First-principles data

Formula & Method & Shortest distance across [Å] & Interface dipole [eV] \\
\hline
I4/mmm Pt2Si(112) on P-3m1 SrZn2As2(10-11) & r2SCAN+rVV10 & 2.54 & 1.76 \\